zinc-blende GaP (space group F-43m), Tc on Ga's site, charge -1, spin 1/2, about C3v symmetry, nucleus: P with 1 Tc at 2.29 Å and 3 Ga at 2.34 to 2.37 Å, 2.29 Å from the atom with the most spin, mean of 3 alike by r²SCAN on HSE06 geometries (remark: the isotropic part lacks core polarization) → isotropic hfcc a(³¹P) -36.6 MHz, anisotropic part of the ³¹P hyperfine tensor, (A∥ − a_iso)/2 0.66 MHz
molybdenum (Mo) (space group Im-3m), kink in the [-111]-oriented step on the (211) surface, averaged over molybdenum atoms having 12 neighbors within a 3.25 Å radius, from high-index (15 5 8) without reconstruction, 8.1 Å between kinks, terraces of width 10.6 Å by PBEsol → outward relaxation perpendicular to the vicinal surface relative to the bulk-terminated position 0.03 Å, mean signed deviation of bond lengths from their bulk values -0.7 %, centre of the occupied d band (εd − EF) -2.54 eV
bixbyite indium sesquioxide (space group Ia-3), substitutional Au on the In site (Au_In), In site with 6 O ligands, mean bond length 2.19 Å, net spin moment 1 μB when the charge is +1 and 0 μB when it is 0, metastable geometry at charge +1 by HISS (remark: one charge is never the lowest (negative U); such values missed their lab check) → photon energy of vertical emission on electron capture at charge +1, if radiative 0.99 eV, vertical defect-to-conduction-band transition energy, initial charge 0 3.21 eV
aqueous cleavage of the Si-O bond of Si(OSiH3)3-OH (a cluster model of SiO2) by OH⁻ with N(CH3)4⁺, associative route in 1 M pre-associated etchant with 3 extra explicit solvent waters by r²SCAN-D4/SMD//B3LYP-D4 (remark: this method missed its lab check) → ΔG‡(25 °C, largest rise from reactants or any earlier minimum) 65.7 kJ mol⁻¹, log10 k (Eyring, per bond, k in s⁻¹, 25 °C, 1 M preassociated etchant) 1.3
4H-SiC (space group P63mc), S on C's site next to Si on C's site, 4H polytype, charge 0, on the C site with 4 Si at 1.88 to 1.90 Å and the C site with 4 Si at 1.89 Å, atom: S with 4 Si at 2.14 to 2.46 Å, part of the defect by HSE06 ΔSCF on r²SCAN geometries (remark: such values missed their lab check, which had only other elements) → S 2p core-level shift with respect to S_C in the +2 charge state -1.43 eV
amorphous Ga-Zn oxide (Ga:Zn = 5:1), O atom (bonded to 3 Ga; 2.45 Å from the defect) at an O vacancy with one H 4.0 Å away (charge +1; as H on metal; the missing O was bonded to 3 Ga; the metals nearest to the vacant site are Ga at 1.7 Å, Ga at 2.1 Å, Ga at 2.4 Å, Ga at 3.0 Å and Ga at 3.4 Å) by r²SCAN (remark: not checked against measurements; a learned potential made the glass; includes a lasting rearrangement of the glass; without the cell's charged background, about 0.2 eV higher per unit of positive charge; with the core hole its sign may differ) → initial-state O 1s core-level binding energy shift relative to the O average in the defect-free film -0.15 eV, O 1s BE shift (initial state only, same atom, defective minus pristine) -0.49 eV
amorphous Al2SiO5, reaction Si-O + HCl → Si-Cl + H-O of one molecule with one Si-O bond, at one 1.63 Å bond picked as typical, with the attacked Si bonded to 4 O, and the leaving O to 2 Si at an angle of 137° to the bond by r²SCAN+rVV10 (remark: barely checked against measurements; a learned potential made the glass; other bonds change too; probably about 0.2 eV too low, to judge by coupled cluster on molecules; the search is unsure in glasses with a metal) → reaction barrier measured from the molecule's most stable state beside the bond 1.50 eV
clean AlAs(001) c(4×4)β, reaction InCH3(g) → InCH3* (adsorption of a growth species), cell area 1.28 nm² by r²SCAN+rVV10 (remark: a bond of the slab itself opens) → shortest bond from the adsorbed In to the surface's As 2.74 Å, Hirshfeld charge of the adsorbed In atom 0.30 e, Hirshfeld charge of the adsorbed C atom -0.23 e
copper dialuminide (CuAl2) (space group I4/mcm), (100) surface, C16 structure, 18.0 Å slab, relaxed in the 1×1 cell, a cut that shares one atomic plane's atoms between the two sides, with Al outermost on both sides, on one of the slab's two faces, for the outermost Al atom by r²SCAN → shorter of the 2 distinct Al–Cu nearest-neighbour distances 2.396 Å, distance from aluminum to the closest copper atom (greater of 2 distinct values) 2.527 Å
alpha-quartz SiO2 (space group P3221), C on O's site next to a vacancy of O, net spin 0 μB at charge +2 and 1 μB at charge +1 by r²SCAN (remark: an unsure charge correction; such barriers missed their lab check, and real ones can be far lower) → classical activation energy for hole capture at charge +1, from the CC diagram 0.14 eV, non-radiative hole-capture barrier by Marcus theory, starting from charge state +1 0.15 eV
tantalum diboride (TaB2) (space group P6/mmm), V_Ta–C complex by PBEsol on rescaled r²SCAN geometries (remark: not checked against measurements; the real crystal is probably full of vacancies, unlike this ideal one) → common logarithm of the vacancy content per matrix atom that puts half of the C in C–vacancy complexes at 100 °C -18.0, common logarithm of the vacancy content per matrix atom that puts half of the C in C–vacancy complexes at 400 °C -10.6, common logarithm of the vacancy content per matrix atom that puts half of the C in C–vacancy complexes at 800 °C -7.1
amorphous In-Ga-Zn oxide (In:Ga:Zn = 3:2:1), O atom (bonded to 2 In, 1 Ga and 1 Zn; to 2 In and 1 Ga without the defect; 3.45 Å from the defect) at an O vacancy holding two H (charge 0; as two H on metals; the missing O was bonded to 2 In, 1 Ga and 1 Zn; nearest metals Zn at 1.7 Å, Ga at 2.0 Å, In at 2.8 Å, In at 2.8 Å and In at 3.2 Å) by r²SCAN (remark: such values missed their lab check; a learned potential made the glass; includes a lasting rearrangement of the glass) → ¹⁷O NMR quadrupolar coupling parameter C_Q 3.00 MHz, ηQ 0.81
reaction Ir(MeCp)(cod)* → Ir(cod)* + (MeCp)* on Ir(100), cod: 1,5-cyclooctadiene by RPBE//rev-vdW-DF2 (remark: this method puts whole depositions too far uphill) → ΔrE for separately adsorbed species -3.33 eV
adsorbate-free RuO2(110), recoil ejection of O from the surface, outermost O atom with 2 O-Ru bonds to the surface, recoil along the outward surface normal, 1.18 nm² cell, 0 K by r²SCAN → mean O–Ru anchoring bond length, pre-kick 1.92 Å, q_Bader of the kicked O (before the kick) -0.76 e, average Bader charge on the bonded Ru neighbours prior to recoil 1.81 e
a-InZnO (In:Zn = 1:2), Zn atom (bonded to 4 O; 3.11 Å from the defect) at interstitial H (charge -1; as a hydroxyl; nearest metals Zn at 2.2 Å, Zn at 2.4 Å, Zn at 2.5 Å, Zn at 2.5 Å and Zn at 2.6 Å) by r²SCAN (remark: such values missed their lab check; a learned potential made the glass; it may ionize in a larger cell; metals trap two of the electrons, and in HSE06 such forms are almost never as stable as charge +1; includes a lasting rearrangement of the glass) → C_Q (e²qQ/h) of ⁶⁷Zn 40.9 MHz, ηQ 0.32
reaction RhF6* → RhF5* + F* on Si-terminated MnP-type RhSi(011) (axes b < a < c) precovered with 7.6 CH3 per nm², supercell area of 1.58 nm² by r²SCAN+rVV10//rev-vdW-DF2 (remark: the same calculation in rev-vdW-DF2 missed its lab check on clean surfaces' barriers; the layer rearranges into a higher form than its reference, and a lower one may exist; the search may have missed a lower arrangement of the layer; any barrier to entering the layer is left out) → transition-state energy relative to the gas-phase reactant -5.12 eV
diffusion of the interstitial N along the (131) twin boundary in C54 TiSi2, with a the shortest axis and c the longest by PBEsol (remark: not checked against measurements) → segregation energy referenced to the identical defect in bulk TiSi2 (negative values favor segregation) -1.10 eV
antimony in place of an ruthenium atom in amorphous Ru72B28, mean value over the sites sampled by r²SCAN (remark: not checked against measurements; a learned potential made the glass) → substitution energy with bulk Sb and bulk Ru as reference states 0.72 eV
clean Ni(111), ordered monolayer of the thiol C18H38S (R-SH → RS* + ½ H2, R = octadecyl), 2-molecule cell, 5.5 molecules/nm² by rev-vdW-DF2 (remark: this kind of calculation missed its lab check) → SAM thickness (uncoated surface's top atom to molecules' top atom, H atoms excluded) 23.3 Å
N2H4* → NH2NH* + H* on Rh(111) at a MeCp precoverage of 1.9 nm⁻², supercell area of 1.57 nm² by optB88-vdW//rev-vdW-DF2 (remark: not checked against measurements) → ΔrE for separately adsorbed species -0.31 eV
single Fe atom adsorbed on monolayer WS2 by r²SCAN+rVV10 (remark: this method missed its lab check on metal adatoms) → atomic adsorption energy with respect to the isolated atom (negative means binding) -1.646 eV
HfSiO4 (space group I41/amd), Ni on Hf's site, charge -1, spin 3/2, about Cs symmetry, nucleus: Si with 4 O at 1.62 Å, 2.82 Å from the atom with the most spin by PBEsol on HSE06 geometries (remark: the isotropic part lacks core polarization) → isotropic ²⁹Si hyperfine parameter A_iso 4.71 MHz, ²⁹Si dipolar hyperfine coupling T (A∥ = a_iso + 2T) 0.57 MHz
F_O defect in a-Ga-Zn-O (Ga/Zn = 1/2), mean across sites by DD-PBE0 (remark: a learned potential made the glass; not checked against measurements) → energy change on filling the oxygen vacancy from ½F2 (charge 0 before and +1 after, Fermi level at the conduction band edge, negative if favourable) -3.71 eV, energy change on filling the oxygen vacancy from ½F2 (charge +2 before and +1 after, Fermi level at the conduction band edge, negative if favourable) -5.67 eV
adsorbate-free TiN(100), one impact of a neutral 50 eV Ar atom, incident at 75° from the normal, on a line that passes 1.24 Å from N at the top and 1.97 Å from Ti 0.2 Å below the top, slab at 0 K, depths below the host's highest atom, negative above it by r²SCAN molecular dynamics (remark: one trajectory, not a mean) → kinetic energy of the substrate at t = 153.2 fs 2.77 eV, kinetic energy of the substrate at t = 194.8 fs 2.18 eV